Computed values

According to DFT-r2SCAN, HgTe (C2/c) has a formation energy from the elements of -0.16 eV/atom. Experiment gives HgTe (F-43m) a formation enthalpy of -33.9 kJ/mol (298 K). At the r2SCAN+rVV10 level, LiClO₄·H₂O (C2) shows a formation energy from the elements of -0.80 eV/atom. In experiments on LiClO4(H2O)1 (phase not stated), the formation enthalpy is -166.6 kcal/mol, or -0.8027 eV/atom (298 K). According to DFT-HSE06, AgCuF₅ (P1̄) has a formation energy from the elements of -1.36 eV/atom. At the DFT-PBE level, Gd2Pt17 (R-3m) shows an elastic shear modulus of 36 GPa and a Young's modulus (Y) of 103 GPa. According to DFT-r2SCAN, TaVMn (Imma) has a largest local moment of 1.91 μB, a spontaneous magnetization of 0.00 T, a Fermi-level spin polarization magnitude of 0.0 % and a ferromagnetic stabilization energy relative to the lowest competing magnetic order of -14.3 meV per magnetic atom. At the r2SCAN+rVV10 level, PbPoS₃ (Pnma) shows a computed energy band gap of 0.92 eV. According to r2SCAN+D4, (C6H8N2)(I2) (C2/m) has a theoretical density of 2.39 g cm⁻³ and a formation energy ΔEcp relative to the most competing phases of 323 meV/atom. At the DFT-HSE06 level, HfTaTeI7 (P-1) shows a computed minimum direct band gap of 0.82 eV. At the DFT-r2SCAN level, LiLu2Os3 (P63/mmc) (no spin) shows a bulk modulus K of 165 GPa. At the PBEsol+U+V (U and V by linear response) level, TlCuTiF7 (P-1) (element: Cu) shows a PBEsol+U+V max. site moment of 0.79 μB. At the DFT-HSE06 level, Na₂MnH₂O (Cmc2₁) shows a computed minimum direct band gap of 3.50 eV. According to DFT-PBE, Ta₇GeTe₂ (Pmma) has a net magnetic moment μ of 0.00 Bohr magnetons per atom.